crystal  space group  case  theory  remark  result
LaMg3Bi3  R-3  C on Bi's site  HSE06  -  (-/0) charge transition level above the VBM 0.01 eV; (-/0) charge transition level below the CBM 1.03 eV
BaAgSb  P6₃/mmc  H at an interstitial site  HSE06  -  (-/0) charge transition level above the VBM 0.00 eV; (-/0) charge transition level below the CBM 0.51 eV
Y₆SeO₁₂  R-3  Y-site vacancy  r2SCAN with HSE06 band edges  -  (2+/3+) charge transition level above the VBM 0.76 eV; (2+/3+) charge transition level below the CBM 3.15 eV; (+/2+) charge transition level above the VBM 1.10 eV; (+/2+) charge transition level below the CBM 2.81 eV; (0/+) charge transition level above the VBM 1.52 eV; (0/+) charge transition level below the CBM 2.40 eV
Pd(NO₃)₂  P2₁/c  Li at an interstitial site  HSE06  further charges may be stable  (0/+) charge transition level above the VBM 1.57 eV; (0/+) charge transition level below the CBM 1.97 eV
MgAl₂SiN₄  I-42m  H at an interstitial site  r2SCAN with HSE06 band edges  -  (-/+) charge transition level above the VBM 3.25 eV; (-/+) charge transition level below the CBM 1.24 eV
h-BN  P6₃/mmc  defect pair of C replacing B and C replacing B  r2SCAN  -  (+/2+) charge transition level above the VBM 1.51 eV; (0/+) charge transition level above the VBM 3.24 eV; (-/0) charge transition level above the VBM 4.66 eV
PbAs2O6  P-31m  interstitial Pb  r2SCAN with HSE06 band edges  further charges may be stable  (+/2+) charge transition level above the VBM 2.95 eV; (+/2+) charge transition level below the CBM 0.91 eV; (0/+) charge transition level above the VBM 3.27 eV; (0/+) charge transition level below the CBM 0.59 eV
Ge3SeS2  P21/m  F on S's site, site 2e at 0.95 0.25 0.61  r2SCAN+rVV10 with HSE06 band edges  -  (-/+) charge transition level above the VBM 0.41 eV; (-/+) charge transition level below the CBM 0.49 eV